First-principles data

r2SCAN+SOC gives TlTeS (space group P1) (+1.5% biaxial strain in the (001) plane) a strain energy Es of 0.900 meV atom⁻¹ and an average in-plane normal stress (+ tensile, − compressive) of 0.304 GPa.
HISS gives the Ag-Al compound Ag₈Al (space group I4/mmm, no. 139) (biaxially strained by -3% in the (110) plane) (remark: doubtful) a strain energy Es of 9.955 meV atom⁻¹.
PET-OMAD-S (machine-learned potential) gives the Au-Cu compound Au₃Cu (space group I4/mmm, no. 139) (biaxially strained by -1.2% in the (100) plane) a strain energy Es of 1.126 meV atom⁻¹ and an average in-plane normal stress (+ tensile, − compressive) of -1.023 GPa.
PET-MAD-S 1.6+D3(BJ) (machine-learned potential) gives Ga₉NAs₈ (space group P31m, no. 157) (biaxially strained by +2.4% in the (101̄0) plane) a strain energy Es of 11.38 meV atom⁻¹ and an average in-plane normal stress (+ tensile, − compressive) of 3.538 GPa.
r2SCAN+D3(BJ) predicts that Li2H4O2BrI (space group Pmm2) (+0.5% uniaxial strain along [001]) has a strain energy Es of 0.036 meV atom⁻¹ and an axial stress under uniaxial loading (tensile positive) of 0.169 GPa.
CHGNet 0.3.0 (machine-learned potential) predicts that Co3Al2Ge2 (space group Immm) (+1% biaxial strain in the (100) plane) has a strain energy Es of 1.094 meV atom⁻¹ and an average in-plane normal stress (+ tensile, − compressive) of 1.277 GPa.
HSE predicts that In₃GaPSb₃ (space group Pm, no. 6) (+1.5% [001]/[010] shear strain) has a strain energy Es of 0.699 meV atom⁻¹ and a shear stress of 0.446 GPa.
PET-OMat-S (machine-learned potential) predicts that magnesium acetylide (MgC₂) (space group P4₂/mnm, no. 136) (biaxially strained by +1% in the (001) plane) has a strain energy Es of 1.745 meV atom⁻¹ and an average in-plane normal stress (+ tensile, − compressive) of 2.122 GPa.
PET-OMat-S (machine-learned potential) gives In2GaAlN4 (space group P-42m) (-3% biaxial strain in the (001) plane, other dimensions held) a strain energy Es of 25.89 meV atom⁻¹ and an average in-plane normal stress (+ tensile, − compressive) of -10.95 GPa.
MEAM (force field) gives the Cr-Mn-Ni compound CrMn₂Ni (space group P4/mmm, no. 123) (+1.5% strain along [100], no Poisson relaxation) a strain energy Es of 1.184 meV atom⁻¹ and an axial stress under uniaxial loading (tensile positive) of 2.035 GPa.
HISS predicts that the Ta-W-Mo compound TaW₃Mo₄ (space group Pmmm, no. 47) (biaxially strained by -0.75% in the (100) plane) (remark: doubtful) has a strain energy Es of 3.610 meV atom⁻¹.
SevenNet-l3i5 (machine-learned potential) predicts that the rubidium niobium selenide RbNbSe₃ (space group Cmc2₁, no. 36) (biaxially strained by +1% in the (001) plane) has a strain energy Es of 0.420 meV atom⁻¹ and an average in-plane normal stress (+ tensile, − compressive) of 0.226 GPa.
r²SCAN gives alpha-WSnO₄ (biaxially strained by +1.5% in the (100) plane) a strain energy Es of 3.486 meV atom⁻¹ and an average in-plane normal stress (+ tensile, − compressive) of 2.691 GPa.
PET-OMat-S (machine-learned potential) predicts that CaZn₄Se₄Te (space group Imm2, no. 44) (+3% [100]/[010] shear strain) has a strain energy Es of 0.888 meV atom⁻¹ and a shear stress of 0.334 GPa.
r2SCAN+D3(BJ)-ATM+SOC gives the silver copper indium selenide AgCuIn₂Se₄ (space group I4̄, no. 82) (+4.5% [001]/[100] shear strain) a strain energy Es of 4.036 meV atom⁻¹ and a shear stress of 1.115 GPa.
r²SCAN predicts that the gallium aluminum nitride Ga₃AlN₄ (space group P3m1, no. 156) (biaxially strained by +2.4% in the (0001) plane) has a strain energy Es of 17.33 meV atom⁻¹ and an average in-plane normal stress (+ tensile, − compressive) of 10.12 GPa.
r²SCAN gives the magnesium zirconium nitride MgZrN₂ (space group R3̄m, no. 166) (biaxially strained by -1% in the (0001) plane) a strain energy Es of 4.026 meV atom⁻¹ and an average in-plane normal stress (+ tensile, − compressive) of -5.459 GPa.
r²SCAN predicts that the potassium zirconium fluoride KZrF₅ (space group Immm, no. 71) (biaxially strained by -1.5% in the (001) plane) has a strain energy Es of 3.354 meV atom⁻¹ and an average in-plane normal stress (+ tensile, − compressive) of -1.859 GPa.
rVV10 predicts that Bi₂S₂Te (space group C2/m, no. 12) (-1.5% strain applied along the [100] axis) (remark: doubtful: it relaxed to a cell whose proportions differ from the given one's by over 8%) has a strain energy Es of 1.097 meV atom⁻¹ and an axial stress under uniaxial loading (tensile positive) of -0.784 GPa.
r²SCAN gives In₃AlP₂As₂ (space group P3m1, no. 156) (-4.5% strain applied along the [11̄00] axis) a strain energy Es of 14.98 meV atom⁻¹ and an axial stress under uniaxial loading (tensile positive) of -4.059 GPa.
OFR2 gives HfSiC₂ (space group P3m1, no. 156) (+1% strain applied along the [0001] axis) a strain energy Es of 0.664 meV atom⁻¹ and an axial stress under uniaxial loading (tensile positive) of 1.759 GPa.
DFT-LDA gives the strontium tin iodide Sr₂SnI₆ (space group C2/m, no. 12) (biaxially strained by -1.5% in the (001) plane) a strain energy Es of 1.657 meV atom⁻¹ and an average in-plane normal stress (+ tensile, − compressive) of -0.463 GPa.
GFN1-xTB (tight binding) predicts that wurtzite InAs (space group P63mc) (+2% uniaxial strain along [11-20], other dimensions held) has a strain energy Es of 2.510 meV atom⁻¹ and an axial stress under uniaxial loading (tensile positive) of 1.410 GPa.
r²SCAN predicts that the indium aluminum nitride InAl₃N₄ (space group Pm, no. 6) (biaxially strained by +2% in the (010) plane) has a strain energy Es of 11.04 meV atom⁻¹ and an average in-plane normal stress (+ tensile, − compressive) of 7.689 GPa.
vdW-DF-cx predicts that Sr₂AsBr (space group R3̄m, no. 166) (biaxially strained by +2.4% in the (0001) plane) has a strain energy Es of 6.809 meV atom⁻¹ and an average in-plane normal stress (+ tensile, − compressive) of 1.415 GPa.
PET-OMat-S (machine-learned potential) predicts that Nb6Cu3Ag (space group Amm2) (-2.25% biaxial strain in the (010) plane) has a strain energy Es of 14.57 meV atom⁻¹ and an average in-plane normal stress (+ tensile, − compressive) of -6.568 GPa.
PET-OMAD-S (machine-learned potential) gives TiPdAl (space group P63/mmc) (+1% biaxial strain in the (0001) plane) a strain energy Es of 2.832 meV atom⁻¹ and an average in-plane normal stress (+ tensile, − compressive) of 2.997 GPa.
MACE-MPA-0 (machine-learned potential) gives eta-AuSn4 (space group Ccce) (+1.6% biaxial strain in the (001) plane) a strain energy Es of 2.752 meV atom⁻¹ and an average in-plane normal stress (+ tensile, − compressive) of 1.023 GPa.
GGA-PBEsol predicts that GaB4As3PSb (space group P1) (-1.6% uniaxial strain along [100]) has a strain energy Es of 2.297 meV atom⁻¹ and an axial stress under uniaxial loading (tensile positive) of -2.951 GPa.
r²SCAN gives the cadmium tin sulfide CdSnS₂ (space group C2/m, no. 12) (biaxially strained by +2.4% in the (001) plane) a strain energy Es of 8.832 meV atom⁻¹ and an average in-plane normal stress (+ tensile, − compressive) of 2.541 GPa.
r²SCAN predicts that CuInGeS4 (space group I-4) (+2% biaxial strain in the (100) plane) has a strain energy Es of 3.671 meV atom⁻¹ and an average in-plane normal stress (+ tensile, − compressive) of 1.286 GPa.
PET-OMAD-S (machine-learned potential) predicts that the molybdenum tungsten oxide Mo₃WO₁₂ (space group P1, no. 1) (biaxially strained by -1.5% in the (001) plane) has a strain energy Es of 1.334 meV atom⁻¹ and an average in-plane normal stress (+ tensile, − compressive) of -1.114 GPa.